DFT results

- GaN, germanium substitutional on gallium paired with a manganese substitutional on gallium, charge +1, spin 2, about C1 symmetry, nucleus: Ga with 4 N at 1.94 to 1.95 Å, 3.16 Å from the atom with the most spin: HSE06 hybrid DFT quadrupole coupling eQVzz/h of ⁶⁹Ga 2.96 MHz, field-gradient asymmetry η 0.81, net spin on the atom (in its Voronoi cell) 0.011 electrons, net s spin on the atom (in its PAW sphere) 0.003 electrons, net p spin on the atom (in its PAW sphere) 0.005 electrons, net d spin on the atom (in its PAW sphere) 0.002 electrons
- a-In–Ga–Zn–O with cation ratio In:Ga:Zn = 3:2:1, In atom (bonded to 5 O and 1 H; to 6 O without the defect; 2.15 Å from the defect) at an O vacancy holding one H (charge +1; as H on metal; the missing O was bonded to 4 In; nearest metals In at 2.0 Å, In at 2.2 Å, In at 2.2 Å, In at 2.3 Å and Ga at 3.3 Å): HSE06 on r²SCAN geometries (remark: such values missed their lab check, which had only other elements; a learned potential made the glass) quadrupole coupling C_Q of ¹¹⁵In 285 MHz